{"formula": "Bi4SiGeO10", "sg": "Cm", "xc": "DFT (r2SCAN)", "onset of strong absorption (10 per μm) [eV]": 4.577, "reflectance at 589 nm [%]": 14.91, "refractive index at 589 nm": 2.258, "extinction coefficient at 589 nm": 0.000, "refractive index at 193 nm": 2.315, "extinction coefficient at 193 nm": 1.327}
{"formula": "Al3 Ga1 P4", "sg": "No. 25", "case": "neutral Al antisite on the Ga site, biaxial ε_∥ = -0.75% in (100) ({110} in cubic indices), 32 atoms/cell", "xc": "DFT (r2SCAN)", "onset of strong absorption (10 per μm) [eV]": 3.704, "reflectance at 589 nm [%]": 25.73, "refractive index at 589 nm": 3.059, "extinction coefficient at 589 nm": 0.002, "refractive index at 193 nm": 1.697, "extinction coefficient at 193 nm": 3.258}
{"formula": "Cd2 Nb1 O7 Ta1", "sg": "No. 8", "xc": "DFT (r2SCAN)", "onset of strong absorption (10 per μm) [eV]": 4.228, "reflectance at 589 nm [%]": 11.77, "refractive index at 589 nm": 2.045, "extinction coefficient at 589 nm": 0.000, "refractive index at 193 nm": 2.228, "extinction coefficient at 193 nm": 0.793}
{"formula": "W3TeO12", "sg": "R-3", "xc": "DFT (r2SCAN)", "onset of strong absorption (10 per μm) [eV]": 2.886, "reflectance at 589 nm [%]": 23.26, "refractive index at 589 nm": 2.863, "extinction coefficient at 589 nm": 0.000, "refractive index at 193 nm": 1.178, "extinction coefficient at 193 nm": 1.279}
{"formula": "Cu3 Li1 Te4 Ti1", "sg": "No. 215", "xc": "DFT (PBEsol)", "onset of strong absorption (10 per μm) [eV]": 1.624, "reflectance at 589 nm [%]": 46.53, "refractive index at 589 nm": 3.614, "extinction coefficient at 589 nm": 2.397, "refractive index at 193 nm": 1.905, "extinction coefficient at 193 nm": 1.871}
{"formula": "calcium hydride fluoride", "sg": "No. 216", "xc": "DFT (LDA)", "onset of strong absorption (10 per μm) [eV]": 4.808, "reflectance at 589 nm [%]": 8.400, "refractive index at 589 nm": 1.816, "extinction coefficient at 589 nm": 0.000, "refractive index at 193 nm": 2.119, "extinction coefficient at 193 nm": 0.517}
{"formula": "Cu1 F8 Mg2", "sg": "No. 12", "xc": "r²SCAN0", "onset of strong absorption (10 per μm) [eV]": 2.417, "reflectance at 589 nm [%]": 15.75, "refractive index at 589 nm": 2.221, "extinction coefficient at 589 nm": 0.412, "refractive index at 193 nm": 0.565, "extinction coefficient at 193 nm": 1.055}
{"formula": "Cu1 La1 O1 S1", "sg": "No. 160", "xc": "GW (G₀W₀@r²SCAN)", "onset of strong absorption (10 per μm) [eV]": 4.034, "reflectance at 589 nm [%]": 16.33, "refractive index at 589 nm": 2.356, "extinction coefficient at 589 nm": 0.000, "refractive index at 193 nm": 1.929, "extinction coefficient at 193 nm": 1.120}
{"formula": "Bi2 O1 S2", "sg": "No. 36", "xc": "hybrid DFT (HSE06)", "onset of strong absorption (10 per μm) [eV]": 2.736, "reflectance at 589 nm [%]": 31.84, "refractive index at 589 nm": 3.590, "extinction coefficient at 589 nm": 0.000, "refractive index at 193 nm": 1.354, "extinction coefficient at 193 nm": 2.122}
{"formula": "tetragonal perovskite SnTiO3", "xc": "GW (G₀W₀@HSE06)", "onset of strong absorption (10 per μm) [eV]": 4.159, "reflectance at 589 nm [%]": 16.57, "refractive index at 589 nm": 2.373, "extinction coefficient at 589 nm": 0.000, "refractive index at 193 nm": 2.867, "extinction coefficient at 193 nm": 0.963}
{"formula": "Ba2 O8 Sn3", "sg": "No. 12", "xc": "DFT (PBEsol)", "onset of strong absorption (10 per μm) [eV]": 3.870, "reflectance at 589 nm [%]": 12.51, "refractive index at 589 nm": 2.095, "extinction coefficient at 589 nm": 0.000, "refractive index at 193 nm": 2.343, "extinction coefficient at 193 nm": 0.776}
{"formula": "As1 Ga6 P5", "sg": "No. 146", "xc": "TASK", "onset of strong absorption (10 per μm) [eV]": 3.458, "reflectance at 589 nm [%]": 25.89, "refractive index at 589 nm": 3.072, "extinction coefficient at 589 nm": 0.001, "refractive index at 193 nm": 2.232, "extinction coefficient at 193 nm": 3.022}